DFT results

| crystal | space group | functional | result |
|---|---|---|---|
| BaZnSe2 | P42/m | r2SCAN+rVV10 shifted to the HSE06 gap | refractive index perpendicular to the c axis at 589 nm 2.24; refractive index n_c at 589 nm 2.26 |
| Hf2ZnSb | P21/m | DFT (r2SCAN) | E_form -0.4 eV atom⁻¹ |